HfPdSn(100) (F-43m) covered by HoAs(100) (Fm-3m) / r²SCAN+rVV10 / shortest distance across: 2.61 Å / interface dipole: -0.115 eV
SiGe(110) (F-43m) covered by TiO2(112) (I41/amd) / r²SCAN+rVV10 / work of separation: 1.21 J/m² / shortest distance across: 1.65 Å / interface dipole: 0.278 eV
Ir3Si4(100) (Pnma) covered by MnIr(110) (P4/mmm) / r²SCAN+rVV10 / work of separation: 4.41 J/m² / shortest distance across: 2.32 Å / contact potential: 0.0428 eV
CaO(100) (Fm-3m) covered by NbN(10-10) (P-6m2), coincidence cell 2 / r²SCAN+rVV10 (remark: this method failed a lab check: work of separation) / work of separation: 0.570 J/m²
MgI2 on ZrSe3 / r²SCAN+rVV10 with HSE06 band edges / electron barrier from the lower sheet into the upper: 2.06 eV
C(110) (Fd-3m)/BiInO3(010) (Pna21) junction / r²SCAN+rVV10 with HSE06 band edges / valence offset (film less substrate): 0.714 eV / conduction offset (film less substrate): 2.18 eV
SnTe(110) (Fm-3m)/Sr2ZnN2(001) (I4/mmm) junction, coincidence cell 2 / r²SCAN+rVV10 with HSE06 band edges / valence offset (film less substrate): 0.267 eV / conduction offset (film less substrate): -1.10 eV
BiOI/WSi2N4 vdW heterojunction / r²SCAN+rVV10 with HSE06 band edges / electron barrier from the lower sheet into the upper: -1.83 eV